We ran r2SCAN+rVV10 on Ag2Ga2Te3Se (C2, no. 5) and found that its enthalpy of formation is -0.35 eV/atom.

When stibnite Sb2S3 (Pnma, no. 62) is calculated with r2SCAN+rVV10, the crystallographic density Dx is 4.57 g/cm^3, the ΔE vs. competing phases is -68 meV per atom and the atomization energy per atom is 3.28 eV/atom. When it is measured, the density is 4.64 g/cm³ (orthorhombic) and the cohesive energy is 3.12 eV per atom (heats of formation).

When CsCO2N4 (P-1, no. 2) is calculated with r2SCAN meta-GGA, the compression modulus is 20 GPa.

When the (105) facet of Fe2Ir3 (I4/mmm, no. 139) is calculated with r2SCAN meta-GGA, the electron work function is 5.16 eV.

We ran r2SCAN meta-GGA on Sc2TiRh5B2 (P4/mbm) and found that its average volume per atom is 13.4 A^3/atom.

When Ti15VO24 (P1) is calculated with r2SCAN+U, the compression modulus is 194 GPa.

We ran diffusion Monte Carlo on cohesion (with LDA's fixed nodes) on K2TeI6 (P21/c, no. 14) and found that its DMC cohesive energy is 2.19 eV/atom.

When MgNiGe2O6 (C2/c, no. 15) is calculated with r2SCAN+DMFT at 600 K, paramagnetic, the largest instantaneous local magnetic moment along one axis from DMFT is 1.91 Bohr magnetons, the maximum persistent local moment μ_loc (one Cartesian component, paramagnetic DMFT) is 1.88 Bohr magnetons and the paramagnetic DFT+DMFT gap is 4.0 eV.

When Ti2TcFe (Fm-3m) is calculated with r2SCAN meta-GGA, the maximum local magnetic moment is 1.39 Bohr magnetons, the magnetic polarization J is 0.10 T, the absolute value of the spin polarization at EF is 40 % and the energy of the lowest non-ferromagnetic order relative to the ferromagnetic state is 54 meV per magnetic atom.

We ran r2SCAN+rVV10 on RbAg2Br3 (Cmcm, no. 63) and found that its enthalpy of formation is -0.92 eV/atom.

We ran PBEsol+DMFT at 600 K with a fixed double counting, paramagnetic on NiSb3 (Im-3) and found that its DMFT bandgap Eg in the PM phase is 0.0 eV, its DMFT mass enhancement is 1.12, its DMFT electronic specific heat coefficient per formula unit is 6.7 mJ/(mol K²), its largest instantaneous local magnetic moment along one axis from DMFT is 0.98 Bohr magnetons and its maximum persistent local moment μ_loc (one Cartesian component, paramagnetic DMFT) is 0.08 Bohr magnetons.

When the (210) facet of W2Al (P42/mnm, no. 136) is calculated with r2SCAN meta-GGA, the E_surf is 2.86 J m⁻².

When TiNb3O6 (R-3, no. 148) is calculated with HSE06 hybrid DFT, the calculated minimum direct band gap is 1.53 eV.

When Ga4SnO8 (C2/m, no. 12) is calculated with r2SCAN meta-GGA, the crystallographic density Dx is 5.81 g/cm^3, the ΔE vs. competing phases is 10 meV per atom and the atomization energy per atom is 4.90 eV/atom.

We ran r2SCAN meta-GGA on NbAu (Pmmn, no. 59) and found that its enthalpy of formation is -0.13 eV/atom.

We ran r2SCAN meta-GGA on the (20-21) facet of Zr6PtSb2 (P-62m, no. 189) and found that its E_surf is 1.71 J m⁻².